Relaxed structures from a DFT study of these cases:
- Al on Si's site with added H near the interface of nitrided SiO2 on the polar faces of 4H-SiC
- Al on Si's site near the interface of nitrided SiO2 on the polar faces of 4H-SiC

They can include metastable forms and reference structures, such as a clean host or a free molecule. Learned potentials proposed many of the starting structures, and made any amorphous part.

A periodic cell (AlC83H4N13O62Si121, charge -1, net moment 1 μB), relaxed in r2SCAN:
284
Lattice="11.0972 0 0 -0.4268 11.089 0 -0.4669 -0.38 26.8402" pbc="T T T"
C 7.986 0.704 0.545
C 2.025 2.061 0.721
C 3.284 7.289 0.698
C 0.207 7.951 0.69
C 10.128 2.942 0.801
C 6.338 6.518 0.76
N 5.004 1.38 0.925
C 1.214 5.06 0.867
N 8.373 8.789 0.889
N 5.404 9.568 0.868
N 2.448 10.252 0.945
N 10.543 10.973 0.901
N 7.093 3.611 0.972
N 4.191 4.287 0.975
N 9.249 5.826 1.007
Si 9.728 1.137 1.315
Si 5.025 7.856 1.287
Si 1.993 8.553 1.337
Si 10.045 9.291 1.303
Si 7.102 10.01 1.26
Si 1.575 0.326 1.369
Si 6.68 1.905 1.355
Si 3.757 2.591 1.369
Si 0.762 3.335 1.433
Si 8.775 4.138 1.436
Si 5.84 4.779 1.442
Si 2.942 5.517 1.433
Si 8.047 7.079 1.409
Si 4.138 10.761 1.368
Si -0.16 6.252 1.471
C 9.682 1.136 3.216
C 6.709 1.859 3.244
C 4.992 7.776 3.201
C 1.991 8.5 3.232
C 10.124 9.242 3.213
C 7.128 10.032 3.187
C 1.577 0.381 3.254
C 3.712 2.594 3.261
C 0.744 3.337 3.296
C 8.83 4.091 3.3
C 5.854 4.831 3.304
C 2.881 5.567 3.297
C -0.12 6.291 3.319
C 7.979 7.06 3.28
C 4.141 10.736 3.252
Si 6.275 0.143 3.885
Si 3.286 0.872 3.899
Si 0.299 1.607 3.892
Si 8.406 2.356 3.895
Si 5.426 3.092 3.905
Si 2.453 3.831 3.919
Si 10.546 4.565 3.928
Si 7.556 5.332 3.927
Si 4.582 6.066 3.911
Si 1.59 6.79 3.914
Si 9.689 7.542 3.911
Si 6.698 8.301 3.866
Si 3.709 9.009 3.871
Si 0.721 9.741 3.881
Si 8.836 10.49 3.853
C 6.274 0.141 5.783
C 3.289 0.876 5.789
C 0.299 1.61 5.78
C 8.411 2.354 5.785
C 5.432 3.097 5.789
C 2.447 3.837 5.797
C 10.547 4.574 5.802
C 7.557 5.328 5.803
C 4.58 6.067 5.794
C 1.587 6.795 5.8
C 9.687 7.541 5.793
C 6.694 8.286 5.77
C 3.71 9.007 5.775
C 0.726 9.739 5.775
C 8.835 10.483 5.756
Si 1.58 0.373 6.408
Si 9.689 1.113 6.401
Si 6.705 1.863 6.423
Si 3.728 2.603 6.417
Si 0.734 3.34 6.413
Si 8.832 4.088 6.413
Si 5.852 4.828 6.427
Si 2.876 5.567 6.42
Si -0.129 6.309 6.418
Si 7.978 7.054 6.424
Si 4.994 7.788 6.423
Si 2.006 8.517 6.431
Si 10.116 9.262 6.42
Si 7.127 10.002 6.412
Si 4.139 10.732 6.421
C 1.583 0.37 8.284
C 9.688 1.109 8.274
C 6.704 1.867 8.308
C 3.735 2.608 8.289
C 0.735 3.344 8.286
C 8.827 4.095 8.28
C 5.848 4.827 8.31
C 2.879 5.567 8.291
C -0.134 6.317 8.289
C 7.981 7.05 8.31
C 4.994 7.783 8.309
C 2.005 8.516 8.324
C 10.118 9.265 8.307
C 7.125 10 8.301
C 4.137 10.731 8.313
Si -0.118 -0.102 8.947
Si 7.985 0.634 8.942
Si 2.035 2.088 8.892
Si 10.093 2.844 8.873
Si 7.131 3.598 8.943
Si 1.164 5.105 8.895
Si 9.268 5.812 8.941
Si 8.41 8.777 8.949
Si 4.995 1.369 8.95
Si 4.144 4.332 8.953
Si 6.273 6.553 8.951
Si 3.29 7.284 8.964
Si 0.292 8.03 8.968
Si 5.418 9.501 8.957
Si 2.428 10.239 8.973
C 2.046 2.087 10.741
C 10.086 2.844 10.717
C 1.167 5.122 10.749
C -0.113 -0.091 10.842
C 7.986 0.639 10.833
C 4.99 1.369 10.842
C 7.138 3.603 10.833
C 9.272 5.808 10.838
C 6.278 6.552 10.841
C 8.409 8.785 10.832
C 4.149 4.335 10.855
C 3.285 7.274 10.857
C 0.279 8.028 10.869
C 5.41 9.492 10.853
C 2.419 10.235 10.88
Si 0.734 3.35 11.153
Si 9.709 1.149 11.445
Si 8.867 4.072 11.448
Si 1.585 0.415 11.515
Si 6.698 1.877 11.452
Si 3.705 2.609 11.476
Si 5.865 4.831 11.483
Si 2.849 5.549 11.498
Si -0.12 6.29 11.503
Si 7.992 7.057 11.453
Si 4.986 7.757 11.505
Si 1.988 8.492 11.526
Si 10.112 9.287 11.512
Si 7.117 10.004 11.467
Si 4.132 10.729 11.489
C 0.728 3.374 12.873
C 9.719 1.183 13.338
C 6.684 1.892 13.319
C 8 7.058 13.317
C 1.586 0.545 13.427
C 3.707 2.626 13.379
C 8.9 4.06 13.366
C 5.908 4.841 13.391
C 2.833 5.496 13.434
C -0.131 6.268 13.45
C 4.985 7.725 13.422
C 2.015 8.424 13.376
C 10.053 9.307 13.384
C 7.097 10.023 13.352
C 4.13 10.712 13.382
Si 0.355 1.874 13.879
Si 8.408 2.365 13.933
Si 2.221 3.741 13.888
Si -0.373 4.41 13.907
Si 7.657 5.338 13.931
Si 8.807 10.548 13.945
Si 6.246 0.165 13.955
Si 3.313 0.896 14.028
Si 5.428 3.144 13.989
Si 9.678 7.606 13.977
Si 6.704 8.27 13.979
Si 3.673 8.96 13.961
Si 4.556 5.973 14.055
Si 1.574 6.731 14.088
Al 0.742 9.78 14.149
H 2.195 10.583 15.044
C 0.739 3.316 15.19
H 6.72 8.269 15.461
O 8.402 2.195 15.576
O 7.925 5.445 15.553
O 3.514 8.828 15.597
O 8.566 10.736 15.59
N 6.315 0.421 15.703
O 3.667 1.1 15.657
O 4.561 5.696 15.703
N 9.521 7.745 15.704
N 5.432 3.14 15.758
N 1.613 6.73 15.886
N 0.762 9.367 16.012
Si 7.942 0.752 16.195
Si 5.109 1.512 16.303
H 0.726 3.278 16.279
Si 2.14 8.36 16.347
Si 8.983 6.29 16.441
Si 5.014 4.51 16.733
O 10.333 5.378 16.715
Si -0.606 8.705 16.787
Si 0.596 6.18 17.194
O 7.941 0.858 17.781
O 3.903 3.922 17.816
O 6.099 5.173 17.753
O 8.228 6.735 17.775
O -0.012 7.571 17.813
O 4.973 1.547 17.927
O 2.654 8.252 17.87
O 9.707 9.594 17.906
Si 6.872 6.345 18.54
O 1.151 5.572 18.629
Si 3.998 2.582 18.736
O 5.964 7.68 18.704
O 0.282 0.592 18.816
O 2.537 1.918 18.916
Si 9.994 10.434 19.242
Si 7.625 0.388 19.28
O 2.064 10.341 19.318
O 6.037 10.338 19.343
Si 2.487 8.779 19.366
Si 1.74 0.672 19.522
O 9.01 -0.208 19.83
Si 5.543 8.834 19.757
O 7.418 5.814 19.964
Si 0.677 6.333 20.021
O 3.957 8.771 20.04
O 7.382 1.735 20.141
O 10.134 6.192 20.141
O 1.444 7.784 20.127
O 4.578 2.814 20.224
O -0.392 9.781 20.59
Si 8.792 5.513 20.764
O 8.905 3.884 20.878
O 1.463 0.816 21.132
O 6.248 8.44 21.154
Si 7.889 2.705 21.344
O 1.177 5.607 21.399
Si 5.097 2.614 21.735
Si 0.218 10.668 21.824
O 6.517 3.382 21.905
O 5.412 1.07 22.149
O 8.567 6.128 22.236
O 7.621 10.405 22.181
O 8.616 1.833 22.507
Si 6.615 9.197 22.514
O 10.543 0.095 22.761
O 3.961 3.115 22.757
O 1.252 9.901 22.813
Si 8.981 0.334 23.003
Si 1.279 5.769 22.995
O 5.314 9.81 23.247
O 2.335 6.911 23.44
Si 5.277 0.235 23.529
Si 7.722 6.599 23.505
O 7.324 8.151 23.478
O 1.813 4.369 23.579
O 6.391 5.69 23.673
O -0.109 6.13 23.734
O 3.72 0.214 23.885
Si 3.173 3.657 24.048
Si 2.031 10.351 24.166
O 8.641 0.019 24.576
O 4.579 7.31 24.682
O 6.148 0.866 24.765
O 4.194 4.672 24.787
Si 5.288 5.856 24.831
O 8.627 6.522 24.824
Si 2.981 7.512 24.785
O 2.563 9.047 24.935
O 1.503 0.125 25.135
O 2.648 2.523 25.076
Si 10.122 6.049 25.099
O -0.056 2.154 25.212
O 8.268 2.372 25.35
Si 7.606 0.866 25.511
O 9.987 4.466 25.462
Si 1.42 1.647 25.689
Si 9.734 2.91 25.825
O 2.526 6.693 26.12
O -0.29 7.147 26.118
O 6.122 5.868 26.208
H 0.793 4.686 26.618

A periodic cell (AlC83H4N13O62Si121), relaxed in r2SCAN:
284
Lattice="11.0972 0 0 -0.4268 11.089 0 -0.4669 -0.38 26.8402" pbc="T T T"
C 7.989 0.698 0.55
C 2.029 2.055 0.723
C 3.288 7.283 0.7
C 0.211 7.944 0.692
C 10.132 2.935 0.803
C 6.343 6.511 0.761
N 5.008 1.374 0.93
C 1.218 5.054 0.871
N 8.377 8.783 0.893
N 5.408 9.563 0.872
N 2.452 10.246 0.949
N 10.546 10.967 0.905
N 7.097 3.604 0.977
N 4.195 4.28 0.979
N 9.253 5.82 1.012
Si 9.732 1.132 1.315
Si 5.029 7.849 1.285
Si 1.996 8.547 1.337
Si 10.049 9.285 1.301
Si 7.106 10.004 1.259
Si 1.579 0.32 1.368
Si 6.684 1.899 1.356
Si 3.76 2.584 1.369
Si 0.766 3.328 1.432
Si 8.779 4.132 1.436
Si 5.844 4.773 1.441
Si 2.946 5.511 1.433
Si 8.051 7.072 1.408
Si 4.141 10.754 1.367
Si -0.156 6.246 1.472
C 9.686 1.13 3.22
C 6.712 1.853 3.249
C 4.996 7.77 3.202
C 1.995 8.494 3.235
C 10.128 9.236 3.216
C 7.131 10.026 3.19
C 1.58 0.374 3.258
C 3.715 2.587 3.266
C 0.748 3.33 3.3
C 8.834 4.084 3.304
C 5.858 4.824 3.307
C 2.885 5.56 3.301
C -0.117 6.284 3.323
C 7.982 7.053 3.283
C 4.144 10.73 3.256
Si 6.278 0.137 3.884
Si 3.289 0.866 3.898
Si 0.302 1.601 3.892
Si 8.409 2.349 3.895
Si 5.428 3.086 3.905
Si 2.456 3.824 3.919
Si 10.55 4.557 3.928
Si 7.559 5.325 3.925
Si 4.586 6.06 3.909
Si 1.594 6.784 3.913
Si 9.692 7.535 3.909
Si 6.702 8.294 3.863
Si 3.713 9.003 3.868
Si 0.724 9.735 3.88
Si 8.84 10.484 3.851
C 6.276 0.135 5.787
C 3.291 0.87 5.795
C 0.302 1.604 5.786
C 8.414 2.348 5.79
C 5.433 3.09 5.796
C 2.45 3.83 5.803
C 10.552 4.565 5.808
C 7.56 5.321 5.806
C 4.584 6.061 5.796
C 1.591 6.789 5.803
C 9.691 7.535 5.796
C 6.698 8.28 5.772
C 3.714 9.001 5.778
C 0.729 9.733 5.78
C 8.838 10.478 5.759
Si 1.583 0.367 6.406
Si 9.691 1.107 6.399
Si 6.708 1.857 6.421
Si 3.728 2.596 6.419
Si 0.739 3.332 6.415
Si 8.836 4.081 6.41
Si 5.855 4.821 6.424
Si 2.88 5.56 6.415
Si -0.125 6.302 6.413
Si 7.981 7.047 6.418
Si 4.999 7.782 6.418
Si 2.011 8.511 6.426
Si 10.119 9.255 6.415
Si 7.129 9.996 6.408
Si 4.142 10.726 6.418
C 1.585 0.363 8.292
C 9.692 1.104 8.281
C 6.708 1.861 8.312
C 3.732 2.599 8.302
C 0.741 3.335 8.3
C 8.83 4.088 8.284
C 5.851 4.82 8.313
C 2.884 5.561 8.291
C -0.13 6.309 8.289
C 7.983 7.042 8.31
C 4.999 7.778 8.309
C 2.01 8.511 8.328
C 10.119 9.259 8.31
C 7.127 9.995 8.303
C 4.139 10.726 8.32
Si -0.118 -0.109 8.94
Si 7.988 0.628 8.94
Si 5 1.364 8.948
Si 2.035 2.075 8.904
Si 10.095 2.839 8.873
Si 7.134 3.593 8.941
Si 4.148 4.327 8.95
Si 1.17 5.1 8.889
Si 9.271 5.806 8.936
Si 6.276 6.546 8.947
Si 8.409 8.769 8.94
Si 3.297 7.276 8.954
Si 0.295 8.022 8.957
Si 5.421 9.495 8.953
Si 2.43 10.233 8.967
C 10.09 2.841 10.723
C 1.174 5.119 10.746
C 7.991 0.636 10.839
C 4.996 1.366 10.846
C 2.041 2.062 10.782
C 7.143 3.599 10.837
C 9.276 5.805 10.839
C 6.279 6.545 10.843
C 8.404 8.777 10.826
C -0.119 -0.102 10.854
C 4.152 4.328 10.857
C 3.295 7.266 10.851
C 0.283 8.022 10.864
C 5.412 9.488 10.856
C 2.42 10.227 10.895
Si 0.733 3.353 11.151
Si 9.708 1.151 11.446
Si 8.869 4.071 11.447
Si 7.991 7.049 11.446
Si 1.569 0.377 11.501
Si 6.705 1.877 11.453
Si 3.715 2.605 11.472
Si 5.87 4.825 11.484
Si 2.856 5.545 11.491
Si -0.116 6.287 11.494
Si 4.993 7.752 11.503
Si 1.999 8.473 11.5
Si 10.101 9.269 11.488
Si 7.119 10.001 11.464
Si 4.142 10.728 11.483
C 0.736 3.408 12.872
C 9.739 1.189 13.346
C 6.693 1.892 13.323
C 7.994 7.053 13.313
C 3.718 2.644 13.378
C 8.907 4.065 13.37
C 5.914 4.84 13.399
C 2.847 5.497 13.433
C -0.122 6.285 13.449
C 4.992 7.728 13.429
C 2.052 8.402 13.351
C 10.031 9.295 13.359
C 7.106 10.023 13.351
C 4.135 10.72 13.377
C 1.619 0.585 13.556
Si 0.325 1.965 13.89
Si 8.414 2.372 13.942
Si 2.227 3.763 13.895
Si -0.375 4.446 13.909
Si 7.661 5.338 13.937
Si 6.263 0.166 13.962
Si 3.4 0.948 14.029
Si 5.446 3.148 14.003
Si 9.656 7.591 13.973
Si 6.711 8.271 13.984
Si 3.695 8.969 13.955
Si 8.807 10.555 13.951
Si 4.567 5.971 14.066
Si 1.595 6.717 14.096
Al 0.69 9.529 14.113
H 1.282 0.144 14.523
C 0.736 3.36 15.198
H 6.728 8.269 15.466
O 8.406 2.196 15.582
O 7.943 5.452 15.554
O 3.49 8.923 15.58
O 8.573 10.742 15.59
N 6.321 0.416 15.706
O 3.665 1 15.656
O 4.562 5.684 15.708
N 9.521 7.763 15.695
N 5.403 3.117 15.764
N 1.637 6.763 15.883
N 0.765 9.399 15.963
Si 7.946 0.754 16.209
Si 5.094 1.481 16.317
H 0.715 3.317 16.285
Si 2.15 8.403 16.35
Si 8.992 6.307 16.448
Si 5.016 4.501 16.748
O 10.353 5.411 16.708
Si -0.602 8.734 16.77
Si 0.614 6.21 17.198
O 6.118 5.17 17.741
O 7.938 0.86 17.789
O 3.911 3.92 17.832
O 8.23 6.754 17.773
O 0.012 7.612 17.788
O 4.947 1.528 17.932
O 2.656 8.305 17.865
O 9.729 9.629 17.885
Si 6.879 6.346 18.545
O 1.165 5.599 18.625
O 5.962 7.674 18.706
O 0.286 0.61 18.827
Si 3.999 2.581 18.759
O 2.53 1.939 18.939
Si 10.005 10.444 19.247
Si 7.628 0.383 19.294
O 6.038 10.335 19.339
O 2.071 10.364 19.333
Si 2.491 8.802 19.378
Si 1.738 0.69 19.548
O 9.011 -0.227 19.826
Si 5.548 8.832 19.763
O 7.434 5.808 19.957
Si 0.688 6.34 20.033
O 3.961 8.774 20.042
O 7.398 1.733 20.148
O 10.146 6.193 20.132
O 1.447 7.796 20.119
O 4.602 2.808 20.232
O -0.379 9.783 20.585
Si 8.805 5.511 20.767
O 8.919 3.883 20.879
O 1.455 0.823 21.154
O 6.256 8.438 21.155
Si 7.906 2.704 21.354
O 1.192 5.615 21.402
Si 5.115 2.61 21.749
Si 0.221 10.661 21.835
O 6.534 3.379 21.913
O 5.427 1.065 22.156
O 8.577 6.131 22.234
O 7.612 10.414 22.179
O 8.637 1.832 22.512
Si 6.618 9.197 22.518
O 10.541 0.069 22.77
O 3.974 3.111 22.763
O 1.261 9.891 22.814
Si 8.982 0.328 23.01
Si 1.292 5.767 23.003
O 5.314 9.801 23.251
O 2.348 6.908 23.445
Si 5.281 0.228 23.535
Si 7.731 6.6 23.505
O 7.339 8.154 23.476
O 1.825 4.364 23.576
O 6.398 5.695 23.672
O -0.099 6.124 23.736
O 3.722 0.211 23.882
Si 3.183 3.652 24.052
Si 2.038 10.345 24.169
O 8.64 0.011 24.58
O 4.589 7.308 24.698
O 6.148 0.859 24.774
O 4.203 4.669 24.79
Si 5.298 5.853 24.834
O 8.635 6.52 24.823
Si 2.991 7.51 24.792
O 2.572 9.044 24.942
O 1.507 0.12 25.136
O 2.654 2.52 25.081
Si 10.129 6.044 25.099
O -0.052 2.149 25.214
O 8.271 2.366 25.354
Si 7.607 0.861 25.514
O 9.991 4.461 25.466
Si 1.425 1.642 25.688
Si 9.738 2.904 25.825
O 2.529 6.688 26.123
O -0.284 7.14 26.123
O 6.134 5.858 26.212
H 0.796 4.679 26.621

A periodic cell (AlC83H4N13O62Si121), relaxed in r2SCAN:
284
Lattice="11.0972 0 0 -0.4268 11.089 0 -0.4669 -0.38 26.8402" pbc="T T T"
C 7.986 0.702 0.541
C 2.027 2.059 0.713
C 3.287 7.288 0.691
C 0.209 7.949 0.684
C 10.13 2.939 0.795
C 6.34 6.516 0.752
N 5.006 1.378 0.919
C 1.216 5.058 0.862
N 8.376 8.787 0.883
N 5.406 9.566 0.862
N 2.45 10.251 0.938
N 10.544 10.971 0.894
N 7.095 3.609 0.967
N 4.193 4.285 0.968
N 9.251 5.824 1.001
Si 9.73 1.135 1.307
Si 6.681 1.903 1.349
Si 5.028 7.854 1.279
Si 1.995 8.552 1.329
Si 10.047 9.289 1.294
Si 7.104 10.008 1.252
Si 1.577 0.324 1.36
Si 3.758 2.589 1.36
Si 0.764 3.333 1.424
Si 8.777 4.136 1.428
Si 5.842 4.777 1.433
Si 2.945 5.515 1.425
Si 8.05 7.077 1.4
Si 4.14 10.759 1.359
Si -0.157 6.25 1.464
C 1.579 0.379 3.248
C 9.684 1.135 3.21
C 6.711 1.857 3.239
C 4.994 7.774 3.195
C 1.993 8.498 3.226
C 10.127 9.24 3.207
C 7.13 10.03 3.181
C 4.143 10.734 3.246
C 3.713 2.592 3.255
C 0.746 3.335 3.29
C 8.832 4.089 3.295
C 5.857 4.829 3.297
C 2.883 5.565 3.291
C -0.118 6.289 3.314
C 7.981 7.058 3.274
Si 8.839 10.488 3.844
Si 6.277 0.141 3.875
Si 3.288 0.87 3.889
Si 0.301 1.605 3.883
Si 8.408 2.354 3.887
Si 5.427 3.091 3.895
Si 2.454 3.83 3.91
Si 10.548 4.563 3.92
Si 7.558 5.33 3.917
Si 4.584 6.064 3.901
Si 1.592 6.788 3.905
Si 9.691 7.54 3.903
Si 6.7 8.299 3.856
Si 3.711 9.007 3.861
Si 0.723 9.739 3.872
C 6.276 0.139 5.777
C 3.291 0.875 5.783
C 0.301 1.609 5.774
C 8.413 2.353 5.779
C 5.434 3.095 5.783
C 2.449 3.836 5.792
C 10.55 4.572 5.798
C 7.559 5.326 5.797
C 4.582 6.065 5.788
C 1.589 6.793 5.795
C 9.689 7.54 5.788
C 6.696 8.284 5.764
C 3.712 9.005 5.769
C 0.728 9.738 5.77
C 8.838 10.482 5.75
Si 1.582 0.372 6.397
Si 9.691 1.112 6.391
Si 6.708 1.861 6.411
Si 3.729 2.602 6.406
Si 0.736 3.338 6.404
Si 8.835 4.086 6.403
Si 5.854 4.826 6.415
Si 2.877 5.565 6.41
Si -0.127 6.308 6.409
Si 7.98 7.051 6.412
Si 4.996 7.786 6.412
Si 2.008 8.515 6.42
Si 10.119 9.26 6.41
Si 7.13 10.001 6.4
Si 4.141 10.731 6.409
C 1.585 0.369 8.278
C 9.692 1.108 8.27
C 6.708 1.865 8.301
C 3.735 2.607 8.283
C 0.737 3.342 8.283
C 8.829 4.093 8.276
C 5.851 4.824 8.305
C 2.88 5.566 8.287
C -0.131 6.315 8.286
C 7.983 7.047 8.305
C 4.995 7.78 8.304
C 2.007 8.515 8.319
C 10.121 9.264 8.305
C 7.128 9.998 8.294
C 4.139 10.73 8.307
Si -0.115 -0.102 8.939
Si 7.989 0.632 8.929
Si 4.998 1.37 8.933
Si 2.035 2.086 8.883
Si 10.095 2.842 8.864
Si 7.134 3.596 8.931
Si 4.146 4.331 8.94
Si 1.166 5.102 8.886
Si 9.27 5.809 8.931
Si 6.276 6.55 8.937
Si 8.412 8.775 8.935
Si 5.421 9.499 8.938
Si 3.29 7.283 8.952
Si 0.295 8.028 8.958
Si 2.428 10.238 8.958
C 2.046 2.082 10.739
C 10.088 2.842 10.714
C 1.168 5.119 10.746
C -0.108 -0.091 10.842
C 7.989 0.638 10.828
C 4.994 1.371 10.83
C 7.141 3.601 10.828
C 4.151 4.334 10.849
C 9.274 5.806 10.836
C 6.281 6.547 10.836
C 8.411 8.781 10.823
C 5.414 9.489 10.841
C 3.285 7.274 10.857
C 0.283 8.027 10.872
C 2.42 10.234 10.874
Si 0.735 3.347 11.147
Si 9.713 1.148 11.439
Si 6.702 1.876 11.438
Si 8.869 4.069 11.44
Si 7.995 7.054 11.44
Si 7.121 10.003 11.449
Si 1.589 0.415 11.519
Si 3.705 2.608 11.456
Si 5.867 4.825 11.472
Si 2.849 5.545 11.485
Si -0.117 6.287 11.493
Si 4.992 7.753 11.479
Si 1.989 8.496 11.514
Si 10.11 9.287 11.497
Si 4.137 10.732 11.451
C 0.73 3.363 12.87
C 9.726 1.179 13.339
C 6.685 1.888 13.312
C 7.999 7.053 13.311
C 7.097 10.02 13.338
C 3.708 2.629 13.367
C 8.902 4.055 13.365
C 5.909 4.835 13.389
C 2.834 5.496 13.429
C -0.125 6.268 13.449
C 4.99 7.722 13.422
C 2.022 8.439 13.401
C 10.044 9.302 13.371
C 4.13 10.718 13.353
C 1.609 0.513 13.454
Si 3.694 8.976 13.838
Si 6.253 0.165 13.934
Si 0.369 1.863 13.881
Si 8.411 2.359 13.93
Si 2.217 3.741 13.884
Si -0.37 4.403 13.902
Si 7.659 5.332 13.924
Si 8.804 10.547 13.936
Si 3.319 0.916 13.987
Si 5.427 3.136 13.98
Si 4.556 5.956 14.049
Si 9.677 7.602 13.963
Si 6.717 8.271 13.962
Si 1.581 6.728 14.077
Al 0.708 9.797 14.12
C 0.745 3.317 15.191
O 7.922 5.447 15.548
H 6.705 8.278 15.451
O 3.641 0.963 15.623
O 8.37 2.179 15.573
O 3.472 8.929 15.589
O 8.549 10.723 15.584
N 6.285 0.384 15.695
N 5.38 3.109 15.748
O 4.559 5.692 15.701
N 9.512 7.756 15.693
N 1.624 6.757 15.882
N 0.726 9.446 15.98
Si 7.92 0.735 16.194
H 4.192 9.145 16.203
Si 5.055 1.475 16.282
H 0.736 3.281 16.281
Si 8.968 6.304 16.433
Si 1.992 8.384 16.39
Si 5.006 4.494 16.732
O 10.327 5.409 16.721
Si 10.456 8.747 16.757
Si 0.592 6.189 17.191
O 6.103 5.169 17.733
O 7.908 0.839 17.775
O 3.901 3.919 17.82
O 8.216 6.757 17.764
O 0.067 7.638 17.755
O 2.711 8.385 17.827
O 4.907 1.51 17.902
O 9.681 9.587 17.908
Si 6.867 6.342 18.534
O 1.15 5.592 18.616
Si 3.979 2.574 18.738
O 5.95 7.678 18.692
O 0.282 0.574 18.795
O 2.503 1.946 18.925
Si 9.989 10.431 19.246
Si 7.619 0.388 19.288
O 6.034 10.329 19.343
Si 2.499 8.816 19.375
O 2.083 10.375 19.35
Si 1.721 0.693 19.536
O 9.008 -0.201 19.828
Si 5.554 8.825 19.773
O 7.423 5.814 19.949
Si 0.679 6.34 20.024
O 3.964 8.762 20.04
O 7.384 1.745 20.129
O 10.137 6.202 20.116
O 1.451 7.794 20.074
O 4.59 2.791 20.21
O -0.39 9.777 20.584
Si 8.795 5.52 20.76
O 8.908 3.892 20.875
O 1.423 0.834 21.136
O 6.261 8.423 21.159
Si 7.891 2.711 21.341
O 1.185 5.63 21.394
Si 5.101 2.609 21.731
Si 0.206 10.667 21.829
O 6.516 3.388 21.891
O 5.425 1.069 22.145
O 8.57 6.152 22.221
O 7.608 10.407 22.169
O 8.616 1.832 22.496
Si 6.614 9.195 22.521
O 3.957 3.112 22.74
O 10.529 0.078 22.763
O 1.256 9.903 22.8
Si 8.969 0.332 23.002
Si 1.284 5.774 22.998
O 5.305 9.805 23.236
O 2.338 6.918 23.435
Si 5.276 0.234 23.526
Si 7.727 6.603 23.503
O 7.329 8.157 23.486
O 1.819 4.37 23.563
O 6.397 5.693 23.661
O -0.109 6.128 23.726
O 3.716 0.22 23.865
Si 3.175 3.654 24.037
Si 2.034 10.353 24.158
O 8.628 0.012 24.569
O 4.585 7.308 24.672
O 6.143 0.862 24.764
O 4.2 4.668 24.77
Si 5.293 5.853 24.822
O 8.632 6.517 24.818
Si 2.989 7.516 24.781
O 2.573 9.052 24.925
O 1.503 0.124 25.125
O 2.647 2.522 25.064
Si 10.126 6.045 25.096
O -0.057 2.15 25.203
O 8.268 2.367 25.343
Si 7.601 0.864 25.509
O 9.991 4.462 25.455
Si 1.42 1.646 25.68
Si 9.735 2.906 25.818
O 2.532 6.695 26.113
O -0.286 7.144 26.113
O 6.124 5.864 26.2
H 0.795 4.684 26.612
